{"compound": "amorphous In-Zn oxide (In:Zn = 1:5)", "system": "Zn atom (bonded to 4 O; 2.17 Å from the defect) at an O vacancy holding one H (charge +1; as H on metal; the missing O was bonded to 4 Zn; nearest metals Zn at 1.9 Å, Zn at 2.0 Å, Zn at 2.2 Å, Zn at 2.3 Å and Zn at 2.7 Å)", "method": "LAK on r²SCAN geometries", "remark": "such values missed their lab check; a learned potential made the glass; the sign means little, as η is near 1", "⁶⁷Zn NQCC (C_Q) [MHz]": 14.9}